{"formula": "gas-phase reaction YCp3(NCMe) → YCp3 + MeCN", "case": "NCMe: acetonitrile", "xc": "a collision-limit estimate on ωB97M(2)//PBE0-D3(BJ)", "remark": "not checked against measurements", "log10(k∞,max/s⁻¹) at 200 °C": 10.2, "log10(k∞,max/s⁻¹) at 300 °C": 11.4, "log10(k∞,max/s⁻¹) at 400 °C": 12.3}
{"formula": "CH3O adlayer on Si-terminated Mo5Si3(110)", "case": "supercell area of 1.01 nm²", "xc": "rev-vdW-DF2", "remark": "not checked against measurements; the surface itself rearranges", "mean energy of formation per adspecies at a surface density of 9.9 nm⁻², relative to CH4(g), H2O(g) and H2(g) [eV]": 0.43}